{"compound": "Si–N bond cleavage in the silicon nitride cluster model Si(NH2)F2-NHSiH3 by two HF molecules in aqueous solution", "system": "3 additional explicit water molecules, 1 M preassociated etchant, alternative associative pathway, not the lowest path found", "method": "ωB97M-V/SMD//B3LYP-D4", "remark": "this method missed its lab check; rough, as a constrained structure stands in for a saddle; ωB97M-V's Si-N barriers are far below those from measured etch rates", "Δ‡G at 25 °C (greatest increase from the reactants or any preceding local minimum) [kJ/mol]": 57.9}
{"compound": "the aqueous cleavage of the Si-N bond of Si(NHSiH3)F2-NHSiH3 (a cluster model of silicon nitride) by water (helped by NH3)", "system": "3 further explicit waters, etchant at 1 mol/L, an alternative to the lowest path found, associative path", "method": "ωB97M-V/C-PCM//B3LYP-D4", "remark": "this method missed its lab check; ωB97M-V's Si-N barriers are far below those from measured etch rates", "Δ‡G at 25 °C (greatest increase from the reactants or any preceding local minimum) [kJ/mol]": 42.4}
{"compound": "wet-etch reaction in which HF in water breaks the Si-Si bond of silicon modeled as a SiH(SiH3)2-SiH3 cluster", "system": "4 extra explicit H2O, [etchant] = 1 M, direct, adduct-free alternative to the lowest pathway found", "method": "PBE0-D3(BJ)/SMD//B3LYP-D4", "remark": "this method missed its lab check", "Δ‡G at 25 °C (greatest increase from the reactants or any preceding local minimum) [kJ/mol]": 131.0}
{"compound": "cleavage of the Al–O bond by H3PO4 in water for the AlF2(H2O)-OAl(OH)2(H2O) cluster model of Al2O3", "system": "3 additional explicit waters, etchant concentration 1 mol/L, via initial coordination of the entering group to the metal", "method": "PBE0-D3(BJ)/SMD//B3LYP-D4", "remark": "this method missed its lab check; the metal has fewer neighbors than in many solids, so may react far more easily than its film; the metal may hold too few waters; ωB97M-V's barriers on metals are below measured ones; forms with a further bridge, which can be much lower, were left out", "Δ‡G at 25 °C (greatest increase from the reactants or any preceding local minimum) [kJ/mol]": 36.5, "per-bond log10 TST rate (rate in s⁻¹) for 1 M etchant at T = 25 °C": 6.4}